Simulation summary

Ba2SnTiO6 (P4/mmm), +4.5% equibiaxial strain in (001) by rigid-ion Morse (force field) -> lowest q = 0 optical phonon frequency ν_opt (minus sign if imaginary) 85.55 cm^-1